Computed values

| Formula | Symmetry | Functional | Result |
|---|---|---|---|
| Y2RuCu3Ga4 | P-4m2 | r2SCAN meta-GGA | average QTAIM charge of Y 1.75 e; average QTAIM charge of Ru -0.81 e; average QTAIM charge of Cu -0.62 e; average QTAIM charge of Ga -0.21 e |
| YUCl6 | R-3 | r²SCAN+U | average QTAIM charge of Y 2.21 e; average QTAIM charge of U 2.18 e; average QTAIM charge of Cl -0.73 e |
| Cs$_{5}$NpSe$_{6}$ | C2/m, monoclinic | r²SCAN+rVV10 | average QTAIM charge of Cs 0.78 e; average QTAIM charge of Np 1.86 e; average QTAIM charge of Se -0.96 e |
| K$_{4}$OsO$_{4}$ | C2/m, monoclinic | r2SCAN meta-GGA | average QTAIM charge of K 0.82 e; average QTAIM charge of Os 1.54 e; average QTAIM charge of O -1.21 e |
| Sc5P4Se | I4/m | r2SCAN meta-GGA | average QTAIM charge of Sc 1.70 e; average QTAIM charge of P -1.78 e; average QTAIM charge of Se -1.38 e |
| PtZn$_{4}$ | I4/m, tetragonal | r2SCAN meta-GGA | average QTAIM charge of Pt -1.12 e; average QTAIM charge of Zn 0.28 e |
| La$_{6}$AuSi$_{2}$ | Immm, orthorhombic | r2SCAN meta-GGA | average QTAIM charge of La 0.88 e; average QTAIM charge of Au -2.15 e; average QTAIM charge of Si -1.55 e |
| ZrNiPt$_{2}$ | I4/mmm, tetragonal | r2SCAN meta-GGA | average QTAIM charge of Zr 1.84 e; average QTAIM charge of Ni -0.07 e; average QTAIM charge of Pt -0.89 e |